Computed values

Pd3Al (Pm-3m) by GGA-PBEsol -> calculated energy gap 0.00 eV
Hf3SSe5 (R3) by optB88-vdW (remark: doubtful: it includes the strain energy of another functional's geometry) -> heat of formation -1.45 eV atom⁻¹
rhombohedral aluminum carbide, (10-10) in-plane biaxial strain of -2% by r²SCAN -> strain energy per atom 11.39 meV per atom, mean in-plane stress (negative in compression) -8.184 GPa
ScIrCoIn (F-43m) by SevenNet-l3i5 (machine-learned potential) -> volume per atom 16.2 A^3/atom
Ta5W3 (Cmmm) by WC -> D(E) averaged from about 0.2 eV below to about 0.2 eV above E_F 0.911 states/eV per atom
ZrS2 (zirconium disulfide) (P63mc), (0001) in-plane biaxial strain of -4.5% by RS-DDH -> calculated minimum direct band gap 2.040 eV
zircon scandium vanadate by HSE06+BSE -> E_B of the lowest-lying direct exciton 0.514 eV, 589 nm refractive index with excitonic contributions included 2.302
Sc2HfRu3Si3 (Amm2) by r²SCAN -> ρ_calc 7.851 g cm⁻³, average nearest-neighbor distance 2.550 Å, lattice constant a 3.454 Å, lattice parameter b 11.77 Å, c-axis length 6.823 Å, mean distance d_avg of the 11 nearest atoms from the Hf site 2.840 Å